| crystal | symmetry | method | solar energy absorption of an opaque layer [%] | fraction of daylight transmitted by a 10-nm-thick film [%] | bandwidth of hyperbolic dispersion [eV] | average interband ε₂ between 800 and 2500 nm |
|---|---|---|---|---|---|---|
| Ti3Ni4P4 | Pm | r2SCAN | 46 | 22 | 0.00 | 35 |
| Ag$_6$CdTe$_4$ | I$\bar{4}$2m | r2SCAN+rVV10 | 61 | 34 | 0.00 | 3.5 |